formula & space group & system & functional & remark & substitution energy [eV] \\
\hline
indium gallium aluminum arsenide (In$_3$Ga$_2$AlAs$_6$) & P1 & P atom occupying an As lattice site (site 1 of 3), 1 in 18 & r2SCAN+D4+SOC & doubtful: it includes the strain energy of another functional's geometry & -0.03 \\
Co4N & Pm-3m & C substituting for N, 1 in 8 & rMS-RPBEl & doubtful: it includes the strain energy of another functional's geometry & 0.43 \\
Cr$_3$Ni intermetallic & Pm$\bar{3}$n & Au atom occupying a Ni lattice site, 1 in 8 & r2SCAN+rVV10 & - & 1.13 \\
Al$_8$PAs$_5$Sb$_2$ & Cm & Mg atom occupying an Al lattice site (site 3 of 8), 1 in 24 & r2SCAN & doubtful & 0.53 \\
titanium tantalum silicide (Ti$_3$Ta$_3$Si$_4$) & C2 & In atom occupying a Si lattice site (site 3 of 3), 1 in 12 & PBEsol & - & 2.72 \\
WPt$_6$Ag intermetallic & P4/mmm & Mg atom occupying an Ag lattice site, 1 in 4 & PBEsol & - & -2.22 \\
indium gallium aluminum antimonide (In$_4$GaAlSb$_6$) & Pmm2 & P atom occupying a Sb lattice site (site 1 of 6), 1 in 12 & SCAN+rVV10 & doubtful: it includes the strain energy of another functional's geometry & 0.46 \\
lithium beryllium antimonide (LiBeSb) & Cmc2$_1$ & Hg atom occupying a Li lattice site, 1 in 8 & r2SCAN & - & 2.95 \\
Ga$_7$P$_3$Sb$_4$ & Cm & Cd atom occupying a Ga lattice site (site 1 of 7), 1 in 21 & PBEsol & - & 0.74 \\
Cd$_2$GeAs$_4$ & Pnma & In atom occupying a Ge lattice site, 1 in 4 & PET-MAD-S 1.6 (machine-learned potential) & - & -0.08 \\
Ta2GaC MAX phase & P63/mmc & S substituting for C, 1 in 8 & MS-B86bl & doubtful: it includes the strain energy of another functional's geometry & 2.78 \\
hafnium trisulphide & P2$_1$/m & Ce atom occupying a Hf lattice site, 1 in 12 & rVV10 & - & -0.54 \\
K2NiF4-type calcium orthosilicate & I4/mmm & H atom occupying an O lattice site (next to 2 Si), 1 in 20 & r2SCAN & - & 6.99 \\
NbMoSi2C4 & P3m1 & P substituting for Si (site 1 of 2), 1 in 8 & BEEF-vdW & - & 0.72 \\
YZnSn intermetallic & P6$_3$/mmc & Ca atom occupying an Y lattice site (next to 6 Zn), 1 in 12 & SevenNet-0 (machine-learned potential) & - & 0.42 \\
Sn$_4$ZrS$_6$Se$_4$ & P3m1 & P atom occupying a S lattice site (site 4 of 6), 1 in 18 & rVV10 & doubtful: the cell isn't fully relaxed & 1.92 \\
In$_6$P$_5$As & Pm & Te atom occupying a P lattice site (site 2 of 5), 1 in 10 & r2SCAN & doubtful & 0.82 \\
Al$_3$Ga$_2$BAs$_6$ & Cm & Cd atom occupying an Al lattice site (site 3 of 3), 1 in 18 & r2SCAN & - & 1.48 \\
Sc7P3 & P63mc & Nb substituting for Sc (site 1 of 3), 1 in 28 & vdW-DF2 & doubtful: it includes the strain energy of another functional's geometry & 0.28 \\
Mg$_4$IrZn intermetallic & I4/mcm & Cu atom occupying an Ir lattice site, 1 in 8 & TM & doubtful: it includes the strain energy of another functional's geometry & 0.98 \\
KTlTe5 & Cm & Si substituting for Tl, 1 in 4 & PET-MAD-S 1.6 (machine-learned potential) & - & 1.85 \\
HgCd$_4$STe$_4$ & R3m & P atom occupying a S lattice site, 1 in 4 & r2SCAN & - & 1.99 \\
Ag$_2$Te$_2$O$_7$ & Imma & vanadium atom occupying a Te lattice site (site 2 of 2), 1 in 8 & LDA & doubtful: it includes the strain energy of another functional's geometry & -4.83 \\
calcium yttrium hafnium phosphide (CaY$_2$HfP$_4$) & P2/m & Sc atom occupying a Hf lattice site, 1 in 4 & HSE06 & - & 0.12 \\